DFT results

| Compound | System | Theory | ¹⁴N principal hyperfine coupling constant (smallest in magnitude) [MHz] | ¹⁴N principal hyperfine coupling constant (middle by magnitude) [MHz] | Largest-magnitude principal value of the ¹⁴N hyperfine tensor [MHz] | Core-polarization correction to the ¹⁴N Fermi-contact hyperfine coupling [MHz] |
|---|---|---|---|---|---|---|
| 2H-AlN | complex formed by a C-for-N substitution and a Mg-for-Al substitution (C$_{\mathrm{N}}$–Mg$_{\mathrm{Al}}$), charge -1, spin 1/2, about C3v symmetry, nucleus: N with 3 Al at 1.84 to 1.86 Å and 1 Mg at 2.01 Å, 3.34 Å from the atom with the most spin, mean of 3 alike | HSE06 | 1.82 | 1.83 | 5.74 | -1.16 |